First-principles data

Sr₂TeI₂ (R3̄m)
functional: HSE06+D3
C33: 14.43 GPa
C44: 4.19 GPa
ν (Hill average): 0.266

CsGeBiI₆ (P312)
functional: r2SCAN+D3(BJ)
remark: doubtful: it includes the strain energy of another functional's geometry
formation enthalpy: -1.0 eV per atom

Li₂MgSiS₄ (I4̄), (001) biaxial strain, ε∥ = +2%, ε⊥ = 0
functional: DFT-HSE06
theoretical Eg: 4.6 eV

Ti₅MoFe₆ (Immm), under uniaxial strain of +3.6% in the [100] direction
functional: DFT-PBEsol
mean density of states in a window of roughly ±0.4 eV centred on EF: 0.851 states/eV per atom
degree of spin polarisation around EF: 31.35 %
highest spin magnetic moment among all atomic sites: 0.561 μB
total energy per atom referenced to zero strain: 9.620 meV/atom
uniaxial stress σ (positive in tension): 7.306 GPa